DFT results

| Crystal | Space group | System | Theory | Surface energy per unit area [J/m2] | expt. |
|---|---|---|---|---|---|
| Ni1 Si2 Zr1(100) surface | #31 | 5.8 Å slab | PET-OMat-S (machine-learned potential) | 1.4 | - |
| Ag | Fm-3m | (111) surface, 9.4 Å film | SCC-DFTB (tight binding) | 1.1 | Ag (Fm-3m): mean surface energy = 1.13 J/m² (solid-vapor interface) |